{"compound": "Sn2Ge6TeSSe6", "space_group": "No. 8", "method": "r²SCAN+rVV10", "remark": "doubtful: it includes the strain energy of another functional's geometry", "energy relative to the composition-weighted average of SnGe3SSe3 and SnGe3TeSe3 in their Pm forms [meV/atom]": 5.742}
{"compound": "WMo3N4", "space_group": "No. 187", "system": "neutral tungsten vacancy, simulation box of 32 atoms", "method": "DFT (PBEsol)", "average DOS within approximately ±0.4 eV of the Fermi level [states/eV per atom]": 0.366}
{"compound": "BAl2P2As", "space_group": "Imm2", "system": "(100) surface, 5.5 Å film", "method": "DFT (r2SCAN)", "average distance from each atom to its closest neighbor [angstrom]": 2.112, "geometric slab thickness excluding atomic radii [angstrom]": 4.056, "minimum interatomic distance [angstrom]": 1.914}
{"compound": "In2AlGaN4", "space_group": "No. 6", "system": "neutral antisite indium on the gallium sublattice, relative to the pure elements, supercell of 32 atoms", "method": "DFT-LDA", "formation enthalpy [eV]": 1.42}
{"compound": "Cd3S2Te", "space_group": "No. 164", "method": "rev-vdW-DF2", "average DOS within approximately ±0.2 eV of the Fermi level [states/eV per atom]": 0.192}
{"compound": "β-Si3N4", "system": "(0001) surface plane, 4.3 Å thick", "method": "PBE+D3", "E_vac − E_CBM [eV]": 4.53, "measured": "Si3N4 (amorphous): electron affinity 2.1 eV"}
{"compound": "Pd3Pt2NiSiGe2", "space_group": "No. 6", "method": "DFT-LDA", "remark": "doubtful: it includes the strain energy of another functional's geometry", "E_f [eV atom⁻¹]": -0.55}
{"compound": "ScInAl2O6", "space_group": "No. 146", "method": "SevenNet-0 (machine-learned potential)", "atomic volume [Å³ per atom]": 10.3}
{"compound": "CsLiBrCl", "space_group": "No. 129", "method": "HSE06+D3(BJ)", "computed band gap Eg [eV]": 5.26}
{"compound": "NbO2", "space_group": "No. 88", "system": "(1 1 0) surface plane, 10.3 Å thick", "method": "PW91", "vacuum work function [eV]": 3.81}
{"compound": "PbSnI6", "space_group": "No. 146", "method": "optB88-vdW", "harmonic mean of the directional hole effective masses [mₑ]": 0.925}
{"compound": "TiAs", "space_group": "No. 194", "system": "neutral arsenic vacancy (site 2 of 2), simulation box of 32 atoms", "method": "DFT (r2SCAN)", "average DOS within approximately ±0.4 eV of the Fermi level [states/eV per atom]": 0.571}